Computed values

Within r2SCAN, beta-boron oxide is found to have a density of 3.10 g/cm³, an energy above competing phases of 11 meV/atom and a cohesive energy of 6.71 eV/atom. Experiment gives it a density of 3.11 g/cm³ (B2O3-II). Experiment gives B2O3 (hexagonal, P3121) a cohesive energy of 6.4718 eV per atom (0 K). In4AlP5 [I-4] was studied in r2SCAN, where its density equals 4.33 g/cm³, its energy above competing phases equals 2 meV/atom and its cohesive energy equals 3.46 eV/atom.